First-principles data

HSE06@PBE predicts that In5P4As (space group Cm) has a calculated widest band gap in the vicinity of the Fermi level of 0.988 eV and a calculated E_LUMO − E_HOMO of 0.988 eV.
HSE06@PBE gives a neutral vacancy on the S sublattice (VS) (next to 3 Hg and 1 Zn) in Zn3HgMgS5 (space group Cm) (30-atom cell) a calculated widest band gap in the vicinity of the Fermi level of 2.534 eV and a calculated E_LUMO − E_HOMO of 2.534 eV.
DFT (LDA) gives Si incorporated on the N sublattice (SiN) in ZnN4H8Br2 (space group C2/m) (1 in 8) a calculated widest band gap in the vicinity of the Fermi level of 2.338 eV and a calculated E_LUMO − E_HOMO of 0.307 eV.
DFT (LDA) predicts that Cl substituting for Te (next to 6 Ge) in ScGe2SbTe5 (space group P3m1) (20% Cl) has a calculated widest band gap in the vicinity of the Fermi level of 0.417 eV and a calculated E_LUMO − E_HOMO of 0.000 eV.
PBE0@PBE predicts that KYF4 (space group R-3m) has a calculated widest band gap in the vicinity of the Fermi level of 10.02 eV and a calculated E_LUMO − E_HOMO of 10.02 eV.
DFT-PBE gives As substituting for Se in a sheet of SiSSe (1 in 12) a calculated widest band gap in the vicinity of the Fermi level of 0.296 eV and a calculated E_LUMO − E_HOMO of 0.000 eV.
DFT-PBE gives Zr incorporated on the Ti sublattice (ZrTi) in TiSiO4 (space group Pnc2) (1 in 4) a calculated widest band gap in the vicinity of the Fermi level of 2.354 eV and a calculated E_LUMO − E_HOMO of 2.354 eV.
hybrid DFT (HSE06) predicts that a neutral vacancy on the Cd sublattice (VCd) (site 2 of 2) in HgCd2Se3 (space group P3m1) (24-atom cell) (remark: doubtful: the moment doesn't fit the electron count, so bands are partly filled on this k-mesh) has a calculated widest band gap in the vicinity of the Fermi level of 0.858 eV, a calculated E_LUMO − E_HOMO of 0.000 eV, a net magnetic moment of the simulation cell (spin only) of 0.500 μ_B and a largest atomic spin magnetic moment of 0.169 μ_B.